Computed values

With r2SCAN meta-GGA, we obtain for TlPt3O4 (space group Fm-3m) a CBM effective mass of 1.10 m_0.
Calculations on LiHg2Br5 (space group P1) with r2SCAN+rVV10 yield a CBM effective mass of 0.59 m_0.
Calculations on RbCd3Br7 (space group C2/m) with r2SCAN+rVV10 yield a CBM effective mass of 0.34 m_0.
With r2SCAN+U, we obtain for RuCoLi4O6 (space group C2) a CBM effective mass of 32.00 m_0.
With r2SCAN meta-GGA, we obtain for PaInSrO5 (space group C2/c) a CBM effective mass of 0.68 m_0.
With r2SCAN+rVV10, we obtain for AuSCl (space group P-1) a CBM effective mass of 0.31 m_0.
With r2SCAN meta-GGA, we obtain for Dy2GeTaN5 (space group Cmc21) a CBM effective mass of 0.40 m_0.
With r2SCAN meta-GGA, we obtain for HfCuRbSe2S (space group Cmcm) a CBM effective mass of 0.62 m_0.